compound & system & method & remark & Si···H separation of the attacked centre and the leaving atom [Å] & Si–H distance (attacked atom to the molecule's attacking atom) [Å] & H···H distance (attacking atom of the molecule to transferred atom) [Å] & r(H···H) between the transferring and leaving atoms [Å] \\
\hline
hydrogenated amorphous silicon carbonitride (a-SiCN:H, 21 at.% H, Si$_{46}$N$_{32}$C$_{26}$H$_{28}$ cell) & reaction Si-H + H2 → Si-H + H2 of one molecule with one Si-H bond, at one 1.49 Å bond picked as typical, with the attacked Si bonded to 1 H, 1 N and 2 C, and the leaving H to 1 Si, with the molecule beside it, before it reacts & r2SCAN+rVV10 & the glass is a bond-switching model & 1.48 & 3.58 & 0.75 & 2.12 \\